DFT-r2SCAN run on MnAg2Au (space group Pmm2) finished: field gradient Vzz (Au) = -6.63 ×10²¹ V/m², field gradient's asymmetry (Au) = 0.31
DFT-r2SCAN run on Ba-Pd-Au-Sn compound BaPdAuSn2 (space group P4/nmm, #129) finished: field gradient Vzz (Au) = -1.41 ×10²¹ V/m², field gradient's asymmetry (Au) = 0.00, quadrupole coupling size (Au) = 18.6 MHz, highest NQR line (Au) = 9.30 MHz
DFT-r2SCAN run on palladium platinum germanide Pd2PtGe (space group P4/mmm, #123) finished: field gradient Vzz (Ge) = 0.26 ×10²¹ V/m², quadrupole coupling size (Ge) = 1.22 MHz, highest NQR line (Ge) = 0.203 MHz
DFT-r2SCAN run on Sc-Mn-Pt compound ScMnPt2 (space group Pmmm, #47) finished: field gradient Vzz (Pt) = -11.9 ×10²¹ V/m², field gradient's asymmetry (Pt) = 0.13
r2SCAN+rVV10 run on mercury sulfide HgS (space group P4_2/mnm, #136) finished: field gradient Vzz (Hg) = 17.2 ×10²¹ V/m², field gradient's asymmetry (Hg) = 0.47, quadrupole coupling size (Hg) = 161 MHz, highest NQR line (Hg) = 83.3 MHz
r2SCAN+U+rVV10 run on thallium mercury manganese chloride TlHgMnCl5 (space group C2/c, #15) finished: field gradient Vzz (Hg) = -21.5 ×10²¹ V/m², field gradient's asymmetry (Hg) = 0.17, quadrupole coupling size (Hg) = 201 MHz, highest NQR line (Hg) = 101 MHz
DFT-r2SCAN run on scandium copper gold carbide Sc4CuAuC2 (space group P-6m2, #187) finished: field gradient Vzz (Au) = 13.7 ×10²¹ V/m², field gradient's asymmetry (Au) = 0.00
DFT-r2SCAN run on Co2Ni9Ir (space group P4/mmm) finished: field gradient Vzz (Ir) = -3.29 ×10²¹ V/m², field gradient's asymmetry (Ir) = 0.00
DFT-r2SCAN run on Pd-Ag-Au compound Pd6AgAu (space group C2/m, #12) finished: field gradient Vzz (Au) = 1.70 ×10²¹ V/m², field gradient's asymmetry (Au) = 0.48, quadrupole coupling size (Au) = 22.5 MHz, highest NQR line (Au) = 11.7 MHz
DFT-r2SCAN run on Sr-Rh-Ir-Sn compound Sr2Rh4IrSn3 (space group P-4m2, #115) finished: field gradient Vzz (Ir) = 8.85 ×10²¹ V/m², field gradient's asymmetry (Ir) = 0.00
DFT-r2SCAN run on Y5Ir2Sb (space group I4/mcm) finished: field gradient Vzz (Ir) = -9.88 ×10²¹ V/m², field gradient's asymmetry (Ir) = 0.80, quadrupole coupling size (Ir) = 195 MHz, highest NQR line (Ir) = 107 MHz
DFT-r2SCAN run on Sr-Pt-Ag compound Sr5PtAg2 (space group C2/c, #15) finished: field gradient Vzz (Pt) = 4.77 ×10²¹ V/m², field gradient's asymmetry (Pt) = 0.87
DFT-r2SCAN run on Cu-Ag-Au compound Cu3Ag2Au2 (space group C2/m, #12) finished: field gradient Vzz (Au) = 1.99 ×10²¹ V/m², field gradient's asymmetry (Au) = 0.12, quadrupole coupling size (Au) = 26.4 MHz, highest NQR line (Au) = 13.2 MHz
DFT-r2SCAN run on manganese iridium telluride MnIr2Te6 (space group C2/m, #12) finished: field gradient Vzz (Ir) = 8.07 ×10²¹ V/m², field gradient's asymmetry (Ir) = 0.98
r2SCAN+rVV10 run on BiInS2 (space group R-3m) finished: field gradient Vzz (Bi) = 0.64 ×10²¹ V/m², quadrupole coupling size (Bi) = 6.57 MHz, highest NQR line (Bi) = 1.10 MHz
DFT-r2SCAN run on Ni-Pd-Au compound NiPd5Au2 (space group Pbam, #55) finished: field gradient Vzz (Au) = -4.14 ×10²¹ V/m², field gradient's asymmetry (Au) = 0.09
DFT-r2SCAN run on Sc-Ni-Pt-Cu compound Sc2NiPt2Cu (space group Ibam, #72) finished: field gradient Vzz (Pt) = -17.9 ×10²¹ V/m², field gradient's asymmetry (Pt) = 0.13
DFT-r2SCAN run on potassium calcium mercury fluoride K2CaHgF6 (space group P2_1/c, #14) finished: field gradient Vzz (Hg) = -2.74 ×10²¹ V/m², field gradient's asymmetry (Hg) = 0.69, quadrupole coupling size (Hg) = 25.6 MHz, highest NQR line (Hg) = 13.8 MHz
DFT-r2SCAN run on Hf-Ni-Ir compound Hf4Ni3Ir (space group Pm, #6) finished: field gradient Vzz (Ir) = 21.2 ×10²¹ V/m², field gradient's asymmetry (Ir) = 0.84, quadrupole coupling size (Ir) = 418 MHz, highest NQR line (Ir) = 233 MHz
DFT-r2SCAN run on Ti2PtAu (space group P4/mmm) finished: field gradient Vzz (Pt) = -11.9 ×10²¹ V/m², field gradient's asymmetry (Pt) = 0.00
DFT-r2SCAN run on barium silver oxide Ba4AgO (space group Cmcm, #63) finished: field gradient Vzz (Ag) = 6.58 ×10²¹ V/m², field gradient's asymmetry (Ag) = 0.77, field gradient Vzz (O) = 0.38 ×10²¹ V/m², field gradient's asymmetry (O) = 0.00, quadrupole coupling size (O) = 0.233 MHz, highest NQR line (O) = 0.070 MHz
DFT-r2SCAN run on Sc3PtC4 (space group Immm) finished: field gradient Vzz (Pt) = 2.77 ×10²¹ V/m², field gradient's asymmetry (Pt) = 0.58, field gradient's asymmetry (C) = 0.13
r2SCAN+rVV10 run on MgHgI3 (space group C2/m) finished: field gradient Vzz (Hg) = -30.5 ×10²¹ V/m², field gradient's asymmetry (Hg) = 0.61
DFT-r2SCAN run on Sr-Au-In compound SrAu2In (space group P6_3/mmc, #194) finished: field gradient Vzz (Au) = 15.6 ×10²¹ V/m², field gradient's asymmetry (Au) = 0.00
DFT-r2SCAN run on Y3Mg (space group P4/mmm) finished: field gradient Vzz (Mg) = 0.21 ×10²¹ V/m², field gradient's asymmetry (Mg) = 0.89, quadrupole coupling size (Mg) = 1.03 MHz, highest NQR line (Mg) = 0.277 MHz